Compound  Case  Theory  Remark  Result
Cl diffusion along the coincidence interface of Cu(111) with two sheets of 2H-MoS2  coincidence-site match of 19:12 surface cells, θ = 6.6°, MoS₂ strain -0.2%, -0.2%  r²SCAN+rVV10  the same calculation in r2SCAN missed its lab check; an idealized interface  activation energy for diffusion along [1̄01] (including any defect formation energy) 1.14 eV; activation energy for diffusion along [12̄1] (including any defect formation energy) 1.14 eV; activation energy difference relative to bulk diffusion, along the easiest direction -0.42 eV; Q_gb,min − Q_bulk + E_seg -1.97 eV
Ru diffusion along the Σ5(310)[001] symmetric tilt GB in bcc Mo  -  r2SCAN meta-GGA  this method missed its lab check  activation energy for diffusion along [001] (including any defect formation energy) 2.43 eV; activation energy for diffusion along [13̄0] (including any defect formation energy) 2.43 eV; activation energy difference relative to bulk diffusion, along the easiest direction -1.50 eV; Q_gb,min − Q_bulk + E_seg -2.18 eV